DFT results

low-cristobalite SiO2(101) (single-silanol coverage: 4.9 nm⁻²), band of the bend of CH bonded to two C (the 4th highest in wavenumber of 7 such; 2 modes per cell) at the reacting site after the step O-H* + SiPh(OMe)3 → O-SiPh(OMe)2* + MeOH, computational cell 1.6 nm² in area
functional: rev-vdW-DF2
remark: not checked against measurements; the product may have lower forms
absolute IR intensity A per cell (E-field perpendicular to the surface): 0.2 km/mol

otherwise H-covered Si(110), band of the Ge-Si stretch of SiH3 bonded to Ge (mixed with the motion of the slab's own bonds; one mode per cell) at the reacting site after the step SiH4(g) → SiH3* + H* (at two bonded surface atoms (bare Ge and bare Ge)), 1.3 nm² cell
functional: rev-vdW-DF2
remark: not checked against measurements; the product may have lower forms
absolute IR intensity A per cell (E-field perpendicular to the surface): 0.0 km/mol